{"formula": "BaCaCu₂Ga₂", "sg": "No. 164", "xc": "r²SCAN", "G-modulus [GPa]": 12.1, "Young modulus [GPa]": 33.6, "Poisson coefficient": 0.39, "calculated density [g/cm3]": 5.30, "modulus of hydrostatic compression [GPa]": 46.5, "universal elastic anisotropy (AU)": 0.88}
{"formula": "AgAlCl₅", "sg": "No. 15", "xc": "r²SCAN+rVV10", "principal EFG component Vzz at the Ag site [×10²¹ V/m²]": -6.03, "electric field gradient asymmetry η at the silver nucleus": 0.21, "principal EFG component Vzz at the Al site [×10²¹ V/m²]": -1.48, "electric field gradient asymmetry η at the aluminum nucleus": 0.41, "magnitude of the Al quadrupole coupling constant [MHz]": 5.25, "highest Al NQR frequency [MHz]": 1.53}
{"formula": "FeCo₂GaN", "sg": "No. 123", "xc": "r²SCAN", "ε1 at 633 nm": 4.7, "imaginary relative permittivity (2nk) at 633 nm": 18}
{"formula": "Ra₂La₃Cu₂AmO₁₀", "sg": "No. 38", "xc": "r²SCAN+U", "abs(m_spin) on Cu (SOC) [μB]": 0.59, "abs(m_spin) on Am (SOC) [μB]": 5.13, "total spin moment (SOC included) [μB per formula unit]": 3.82}
{"formula": "Ca₂RhPtSn₄", "sg": "No. 38", "xc": "r²SCAN", "4d-projected electron count per Rh site in the occupied bands": 8.6, "Rh 4d-band center vs. EF (occupied states) [eV]": -2.52, "5d-projected electron count per Pt site in the occupied bands": 9.1, "Pt 5d-band center vs. EF (occupied states) [eV]": -3.78, "5s-projected electron count per Sn site in the occupied bands": 1.5, "Sn 5s-band center vs. EF (occupied states) [eV]": -7.67}
{"formula": "Ba₆P₃Br₂Cl", "sg": "No. 164", "xc": "HSE06", "calculated electronic band gap [eV]": 1.86}
{"formula": "Y₂BiF₁₁", "sg": "No. 72", "xc": "HSE06", "calculated min. direct gap [eV]": 3.32, "bandgap calculated with spin–orbit coupling (SOC) [eV]": 3.33, "calculated min. direct gap (incl. SOC) [eV]": 3.37}
{"formula": "SrB₁₂Cl₁₂", "sg": "No. 159", "xc": "r²SCAN", "avg. Bader vol. (Sr) [Å³]": 21.7, "avg. Bader vol. (B) [Å³]": 5.7, "avg. Bader vol. (Cl) [Å³]": 31.0}
{"formula": "Sc3VNi12", "sg": "P4/mmm", "xc": "r²SCAN", "G-modulus [GPa]": 87.3, "Young modulus [GPa]": 225, "Poisson coefficient": 0.29, "calculated density [g/cm3]": 7.72, "modulus of hydrostatic compression [GPa]": 177, "universal elastic anisotropy (AU)": 0.45}
{"formula": "C₁₆H₁₃N₃O₂", "sg": "No. 2", "xc": "r²SCAN+rVV10", "ΔHf [eV/atom]": 0.00}
{"formula": "Ba2SnAs2", "sg": "P4/mbm", "xc": "r²SCAN+rVV10", "ΔHf [eV/atom]": -1.00}
{"formula": "KSrBiHfO₆", "sg": "No. 216", "xc": "HSE06", "calculated electronic band gap [eV]": 3.24}
{"formula": "RbInH₂", "sg": "No. 63", "xc": "r²SCAN", "c-axis electron effective mass [m_e]": 0.053, "electron mass parallel to the b-axis [m_e]": 0.60, "effective electron mass in the a direction [m_e]": 0.90}
{"formula": "La₂FeSi₃", "sg": "No. 69", "xc": "r²SCAN", "relative change in magnetic moment per unit volumetric strain, (dM/M)/(dV/V)": 0.51, "modulus of hydrostatic compression [GPa]": 87.4}
{"formula": "Ho₅Ge₃C", "sg": "No. 193", "xc": "r²SCAN", "ρ × λ (worst axis) [×10⁻¹⁶ Ω m²]": 66.5}
{"formula": "SmPd₃S₄", "sg": "No. 223", "xc": "r²SCAN", "volume-specific absorption cross-section σ_abs/V of a small sphere in H₂O (400–700 nm) [μm²/μm³]": 14, "volume-specific absorption cross-section σ_abs/V of a small sphere in H₂O (700–1350 nm) [μm²/μm³]": 4.3}
{"formula": "Ba₂Ag₃ZnIn₄", "sg": "No. 115", "xc": "r²SCAN", "density of states at the Fermi level [per eV per atom]": 0.57}
{"formula": "KGaPH", "sg": "No. 156", "xc": "HSE06", "calculated min. direct gap [eV]": 2.77, "bandgap calculated with spin–orbit coupling (SOC) [eV]": 2.74}
{"formula": "La₃PtSb", "sg": "No. 62", "xc": "r²SCAN+rVV10", "5d-projected electron count per La site in the occupied bands": 2.1, "La 5d-band center vs. EF (occupied states) [eV]": -2.08, "4f-projected electron count per La site in the occupied bands": 0.2, "La 4f-band center vs. EF (occupied states) [eV]": -2.14, "5d-projected electron count per Pt site in the occupied bands": 8.8, "Pt 5d-band center vs. EF (occupied states) [eV]": -3.72}
{"formula": "LiZnInCl₆", "sg": "No. 163", "xc": "r²SCAN", "principal EFG component Vzz at the Cl site [×10²¹ V/m²]": -12.0, "electric field gradient asymmetry η at the chlorine nucleus": 0.48, "magnitude of the Cl quadrupole coupling constant [MHz]": 23.7, "highest Cl NQR frequency [MHz]": 12.3}
{"formula": "MgMn₃TiO₈", "sg": "No. 8", "xc": "r²SCAN+U shifted to the HSE06 gap", "calculated energy difference ΔE (absorption onset minus band gap) [eV]": 0.12, "photon energy hν at the 10 per micron onset of direct absorption [eV]": 4.16, "optical absorption coefficient for vertical transitions at a wavelength of 589 nm [per μm]": 0.00, "ideal solar cell efficiency for a 0.5 μm thick absorber with direct absorption only [%]": 8.1}
{"formula": "Cu₂O(SeO₄)", "sg": "No. 12", "xc": "r²SCAN", "elastic stiffness C46 [GPa]": 20.0}
{"formula": "TbIrGe", "sg": "No. 62", "xc": "r²SCAN", "reflectivity at 450 nm [%]": 41, "reflectivity at 550 nm [%]": 42, "reflectivity at 633 nm [%]": 41, "reflectivity at 650 nm [%]": 42}
{"formula": "Sc₂ZnSb", "sg": "No. 38", "xc": "r²SCAN", "CIELAB lightness": 70, "a* value": -1, "b*": -3, "C*ab": 3}